formula, symmetry, system, method, remark, result
CoSi, P2_13, "free-standing [110] nanowire (d = 1 nm), wire stoichiometry Co23Si23, 46 atoms in the 1D unit cell, temperature 300 K, axial current flow", DFT-r2SCAN, "not checked against measurements; magnetic here, unlike the bulk, perhaps spuriously", "ballistic conductance Gb 1.43 G₀; ballistic conductance normalised to cross-sectional area 0.142 ×10¹⁵ S/m²; area-normalized ballistic conductance relative to bulk 2.16; conductivity ratio σ/σ_bulk assuming equal, constant relaxation times 1.42; percentage of ballistic conductance carried by majority-spin electrons 46 %"
one Ir atom on free-standing graphene with a single C vacancy under 6% biaxial tensile strain, -, -, HSE06+rVV10 on r2SCAN+rVV10 geometries, not checked against measurements; leaving the opening costs more, penetration barrier through the sheet from the landing site 1.20 eV
gaseous Ir(SiH3)(CO)⁻, -, anion of: carbonyl(silyl)iridium, ωB97M-V//ωB97X-D3(BJ), -, ground-state spin multiplicity (2S + 1) 2
H2O on am-HfO2 with a surface OH concentration of 6.7×10¹⁴ cm⁻², -, molecularly adsorbed at 0.84 per nm², RPA+rSE@PBEsol//r2SCAN+rVV10, "not checked against measurements; one small patch, and a learned potential made the glass", adsorption energy (negative if bound) -0.93 eV
gas-phase reaction TiCl4 + H2 → TiHCl3 + HCl, -, -, r2SCAN-D4//PBE0-D3(BJ), not checked against measurements; the saddle lies below the separated products, one-step activation enthalpy at 298 K relative to the separated reactants 173.4 kJ/mol
Si2W, I4/mmm, "unsupported (110) film with a thickness of 0.68 nm, made, 3 atomic layers thick, top surface covered by an ordered chlorine overlayer at 5.6 atoms nm⁻², T = 300 K, current ∥ [1-1-1]", RPBE on rescaled r2SCAN geometries, not checked against measurements, ballistic electrical conductance per unit width with a rigid -0.2 eV shift of the Fermi level 3.67 G₀/nm; ballistic electrical conductance per unit width with a rigid -0.1 eV shift of the Fermi level 5.29 G₀/nm; ballistic electrical conductance per unit width with a rigid +0.1 eV shift of the Fermi level 4.57 G₀/nm; ballistic electrical conductance per unit width with a rigid +0.2 eV shift of the Fermi level 3.80 G₀/nm
gas-phase reaction LaCp2(OtBu) → LaCp2 + OtBu, -, -, PBE0-D3(BJ), -, "R(La-O_LG) in the reactant, LG = leaving group 2.127 angstrom; summed Wiberg-Mayer bond order to the departing ligand 1.07; relaxed force constant of the breaking bond 243 N/m; total Bader charge of the departing ligand in the reactant complex -0.70 e; De to unrelaxed fragments 477 kJ/mol"
bixbyite In2O3, Ia-3, "interstitial O, charge -2, atom: In with 7 O at 2.14 to 2.38 Å, 2.1 Å from the defect", DFT-r2SCAN, -, QTAIM atomic charge of In in the ground state 1.96 e; Bader charge difference Δq of In (defective minus pristine crystal) 0.03 e
w-GaN:Lu with Lu at 33.3% of cation sites, -, "relaxed lattice parameters and positions (zero stress), one Ga32Lu16N48 SQS, no configurational averaging", HSE06 on r2SCAN+rVV10 geometries, this method missed its lab check, calculated bandgap (counting any defect levels) 3.2 eV
gaseous MgBr(OH)⁻, -, "doublet, anion of: bromo(hydroxo)magnesium", ωB97X-D3(BJ), -, q_Hirshfeld(Mg) 0.01 e; q_Hirshfeld(Br) -0.53 e; hydroxo ligand Hirshfeld charge q(OH) -0.48 e; Hirshfeld spin density on Mg 0.90; Hirshfeld spin density on Br 0.07; Hirshfeld fragment spin population ρ_spin of the hydroxo ligand 0.04
a-InGaZnO (In:Ga:Zn = 3:1:2), -, "In atom (neighbours O at 2.13, 2.22, 2.24, 2.27 and 2.48 Å; H at 1.74 Å; nearest metal Zn at 3.16 Å; 1.74 Å from the defect) at interstitial H (charge -1; as H on metal; nearest metals In at 1.7 Å, In at 3.1 Å, In at 3.3 Å, Ga at 3.6 Å and Zn at 3.7 Å)", HSE06 ΔSCF on r2SCAN geometries, "not checked against measurements; a learned potential made the glass; usually not the lowest form at this charge; without the cell's charged background, about 0.2 eV higher per unit of positive charge", In 3d XPS binding energy shift vs. the mean over In atoms in the defect-free film -0.24 eV
interstitial O in amorphous InGaZnO4 of low density (4.75 g/cm³), -, "at a site where it rests at charge 0 as a peroxide ion, with O bonded to Ga at 1.90 Å, In at 2.28 Å, and O bonded to Zn at 2.15 Å, In at 2.25 Å, In at 2.26 Å, Fermi level at the conduction band minimum, against ½O2", HISS, "a learned potential made the glass; not checked against measurements, and a related check on crystals missed; one site in one model; includes a lasting rearrangement of the glass", "defect formation energy, q = -2 -2.07 eV"
"CH4 on mono-H-terminated Si(100)-(2×1), both dimer atoms carrying one H each", -, molecularly adsorbed at 0.85 per nm², ωB97M-V//r2SCAN+rVV10, not checked against measurements, adsorption energy (negative if bound) -0.16 eV
reaction TiCp(NH)* → TiCpN* + H* on N/Ti-terminated TiN(100), -, -, rev-vdW-DF2, "the barrier may be too low, as DFT didn't follow the whole path", "N-H bond length in the transition state (breaking bond) 1.43 angstrom; magnitude of the imaginary frequency at the transition state in the rigid-slab approximation 1228 cm⁻¹; Q_ads^TS (Bader, net) -0.40 e; zero-point energy contribution to the forward activation barrier -0.11 eV"
amorphous SiO2 with 4.1 OH per nm², -, "reaction toluidine → C7H8N* + H* (by N-H scission, opening one of the surface's Si-O bonds; toluidine = p-toluidine), 1.45 nm² cell", HSE06-D3(BJ)//r2SCAN+rVV10, r2SCAN+rVV10 missed its lab check on barriers; one patch of a glass that a learned potential made; the slab has a lower form, energy barrier with respect to the adsorbed state 1.56 eV; ETS − E(separated reactants) 0.28 eV
Si3Ge (P-4m2) with P on 2.08% of the Si sites (7.5×10²⁰ cm⁻³), -, "ordered alloy, periodic array of neutral dopants, site beside 4 Si, at the undoped r2SCAN lattice, site symmetry -42m, no spin-orbit coupling", HSE06 on r2SCAN geometries, "not checked against measurements; another form is close in energy, and other methods may prefer it", EV(doped) − EV(undoped) with the host cores aligned -0.054 eV; retained spectral weight at the valence band maximum (VBM) 99 %; projection of the VBM state onto P 1.3 %; EC(doped) − EC(undoped) with the host cores aligned -0.054 eV; spectral weight retained by the conduction band edge 100 %; P-projected weight of the conduction-band edge 1.1 %
the reaction SiHOC(CF3)(CHC(CF3)(O))* → SiOC(CF3)(CHC(CF3)(O))* + H* on Rh(111), -, -, RPBE//rev-vdW-DF2, not checked against measurements, ΔEr (each adsorbed species calculated separately) -0.16 eV
gas-phase reaction Al(C2H5)F2 → Al(C2H5)F + F, -, -, a collision-limit estimate on r2SCAN-D4//PBE0-D3(BJ) with Lindemann falloff, not checked against measurements, "log₁₀ kub (s⁻¹), upper bound at T = 300 °C and p(N2) = 100 Pa -41.5"
gas-phase dissociation MoMe3 → MoMe2 + CH3, -, -, PBE0-D3(BJ)//ωB97X-D3(BJ), not checked against measurements, D_0 2.45 eV
gas-phase reaction Hf(CH3O)(MeCp)2(CH3) + cyclo[NHSiH2NHSiH2] → Hf(cyclo[NSiH2NHSiH2])(MeCp)2(CH3) + CH3OH, -, second reactant: a molecular model of a silazane ring of two Si; surface modeled: silicon nitride, transition-state theory with Eckart tunneling on PBE0-D3(BJ)//ωB97X-D3(BJ), "not checked against measurements; a structure keeps a stray imaginary mode; part of the path wasn't followed, so the barrier may be higher", "log10 k at 100 °C (high-pressure limit, k in cm³ molecule⁻¹ s⁻¹) -22.6; log10 k at 200 °C (high-pressure limit, k in cm³ molecule⁻¹ s⁻¹) -21.4; log10 k at 300 °C (high-pressure limit, k in cm³ molecule⁻¹ s⁻¹) -20.6; log10 k at 400 °C (high-pressure limit, k in cm³ molecule⁻¹ s⁻¹) -19.9"
w-AlN:Sc with Sc at 16.7% of cation sites, -, "(0001) epitaxial film, biaxial strain of +1%, alloy modelled by one Al40Sc8N48 SQS, spatially uniform P reversal passing through hexagonal BN-like layers", DFT (LDA), the same calculation in r2SCAN+rVV10 missed its lab check; real films switch at far lower fields, "intrinsic coercive field from the maximum slope of the switching path, forward 23.1 MV/cm; intrinsic switching field from the maximum slope of the energy path, backward 23.1 MV/cm"
MoSi2, I4/mmm, "unsupported (001) film with a thickness of 0.78 nm, made, conduction along [110] at 300 K, slab of 6 atomic layers cleaved to leave Si 1.29 Å above the underlying Mo plane on each face, ordered array of 9.7 H adatoms per nm² on the upper face", PBEsol on rescaled r2SCAN geometries, not checked against measurements, ballistic electrical conductance per unit width with a rigid -0.2 eV shift of the Fermi level 4.72 G₀/nm; ballistic electrical conductance per unit width with a rigid -0.1 eV shift of the Fermi level 5.30 G₀/nm; ballistic electrical conductance per unit width with a rigid +0.1 eV shift of the Fermi level 7.09 G₀/nm; ballistic electrical conductance per unit width with a rigid +0.2 eV shift of the Fermi level 5.80 G₀/nm
atomic fluorine adsorbed on the Al–Co-terminated (110) surface of CoAl, -, lowest-energy site at a coverage of 1.5 F/nm², rev-vdW-DF2, -, "imaginary vibrational frequency of F in the fixed host (lowest of three modes) 78 cm⁻¹; F vibrational frequency (second highest of three modes, frozen lattice) 199 cm⁻¹; largest of the three fluorine vibration frequencies in the rigid-lattice approximation 421 cm⁻¹"
Ge, Fd-3m, "substitutional Co on the Ge site at the 90° Shockley partial dislocation, Burgers vector 1/6⟨112⟩, line along ⟨110⟩, glide plane (111), core structure: glide set, with the double-period reconstruction, one defect per 16.1 Å of line", HSE06 on r2SCAN geometries, not checked against measurements; an electronic state is unsure, "most stable charge state at the dislocation core with the Fermi level at mid-gap -1 e; stable q (bulk site, EF − EV = Eg/2) -2 e; ε(0/-1) − E_VBM in the bulk 0.11 eV; ε(-1/-2) − E_VBM in the bulk 0.25 eV"
the gas-phase dissociation TiF3(OH) → TiF2(OH) + F, -, -, r2SCAN-D4//ωB97X-D3(BJ), not checked against measurements, D_0 6.02 eV
Ge diffusion along the Σ5(210)[001] STGB in fcc Al, -, -, RPBE, the same calculation in r2SCAN missed its lab check, E_seg relative to the most stable bulk Al site (negative = bound) -0.29 eV
polar orthorhombic Pca2_1 phase of ZrO2 with 12.5% of its cations replaced by Y clustered on neighbouring sites and 3.12% of its O sites vacant for charge compensation, -, fully relaxed Zr28Y4O62 supercell, DFT-r2SCAN, not checked against measurements; the polar phase is strongly distorted, B_VRH 200 GPa; Hill-averaged shear modulus 87 GPa
gas-phase reaction Ti(NMe2)3(iPr-amd) → Ti(NMe2)3 + iPr-amd, -, "iPr-amd: N,N'-diisopropylacetamidinato", a collision-limit estimate on PBE0-D3(BJ), not checked against measurements, log10 of the upper limit to the high-pressure-limit rate constant (s⁻¹) at 200 °C -18.7; log10 of the upper limit to the high-pressure-limit rate constant (s⁻¹) at 300 °C -11.7; log10 of the upper limit to the high-pressure-limit rate constant (s⁻¹) at 400 °C -6.8
interstitial O2 in a-InGaZnO with In:Ga:Zn = 10:1:1, -, "site beside a cavity, triplet O2 when q = 0, metal-bonded through only one O, O–In bond length 2.43 Å", HISS, "a learned potential made the glass; not checked against measurements, and a related check on crystals missed; one site in one model", transition level ε(2−/0) measured down from the CBM 0.96 eV; transition level ε(−/0) measured down from the CBM 1.14 eV; transition level ε(2−/−) measured down from the CBM 0.78 eV
TeZn, F-43m, "Shockley partial of 30° character, Burgers vector 1/6⟨112⟩, line along ⟨110⟩, glide plane (111), core structure: glide set, unreconstructed, dipole array with cores 20 Å apart", DFT-r2SCAN, not checked against measurements, shortest Zn-Te bond length at the Te core 2.56 angstrom; maximum Zn–Te bond length at the Te core 2.81 angstrom
amorphous Si3N4 with 4.3 F and 4.3 NH per nm², -, "butanethiol adsorbed, 1.16 nm² cell, gas at 10 Pa", transition-state theory on ωB97M-V//r2SCAN+rVV10, not checked against measurements; one patch of a glass that a learned potential made; the slab has a lower form, "log10 of the equilibrium fractional coverage by the intact molecule at 250 °C, ignoring reactions -6.0"
the reaction SiH2F* → SiH2* + F* on Si-terminated Mo3Si(110), -, -, harmonic transition-state theory on optB88-vdW//rev-vdW-DF2, the same calculation in rev-vdW-DF2 missed its lab check on barriers, "base-10 logarithm of the forward reaction rate constant in s⁻¹ at 200 °C 8.4; base-10 logarithm of the forward reaction rate constant in s⁻¹ at 300 °C 9.1; base-10 logarithm of the forward reaction rate constant in s⁻¹ at 400 °C 9.6; log10 kb (s⁻¹ per site, unit coverages) at 300 °C 9.3"